Compound & System & Method & Remark & min E_seg vs. substitutional solute in bulk Ru (E_seg < 0: segregation favored) [eV] \\
\hline
Ta at the symmetric [1-210] tilt grain boundary with (10-12) boundary plane in hcp Ru & solute coverage of one atom per 0.69 nm² & RPBE & the same calculation in r2SCAN missed its lab check & -0.48 \\